Task: estimate the r²SCAN+rVV10 result for the ligand transfer F* + AlCl(CH3)2 → Cl* + AlF(CH3)2, which hands Cl to a top Hf atom (originally bonded to 5 F and 3 O; already with 2 Cl in place of as many F; already 2.8 Å from its original site) on fluorinated monoclinic HfO2(-111), with 18.3 F per nm² (1.31 nm² cell) (remark: the starting surface has a lower form; the surface is metastable, as it has a lower form).
Answer: length of the newly formed Cl-Hf bond in the product 2.49 Å